Calculated properties

At the PBEsol level, the (100) facet of NbTaMgO₆ [P4̄2₁m, no. 113] (4.7 Å thick layer) shows a valence band maximum below the vacuum level of 8.00 eV.

At the AM05 level, tantalum incorporated on the titanium sublattice (TaTi) in tetragonal TiSrO₃ [I4/mcm, no. 140] (sublattice concentration 1/8) (remark: doubtful) shows a net magnetic moment of the simulation cell (spin only) of 0.251 μ_B and a largest local spin magnetic moment μ_spin of 0.026 μ_B.

According to r²SCAN, a neutral hydrogen interstitial (Hᵢ) in Zr₂CSi [Pmc2₁, no. 26] (calculated in a cell of 32 atoms) has a largest host-atom relaxation distance of 0.106 Å.

According to r²SCAN+rVV10, a neutral N interstitial in GaAl5N3As3 [P3m1] (48-atom cell, from the pure elements) (remark: doubtful: it includes the strain energy of another functional's geometry) has a defect formation energy of 2.42 eV.

According to SevenNet-l3i5 (machine-learned potential), the (100) facet of InBiO₃ [Pnma, no. 62] (9.1 Å thick layer) has a surface energy γ of 0.66 J/m².

At the HSE06 level, the (001) surface of LiScO2 [P41212] (8.2 Å film) shows a valence band maximum below the vacuum level of 5.95 eV.

At the PBEsol level, a (110) film of PtFe (about 8 Å thick) shows an a-axis length of 3.732 Å, a b-axis length of 3.804 Å, an average nearest-neighbor distance ⟨d_NN⟩ of 2.605 Å and an out-of-plane distance between the outermost atoms of 5.617 Å.

According to r²SCAN, potassium incorporated on the lanthanum sublattice (KLa) in Pd₂LaSb₂ [P4/nmm, no. 129] (sublattice concentration 1/6) has a DOS near E_F (about ±0.4 eV) of 0.386 states/eV per atom.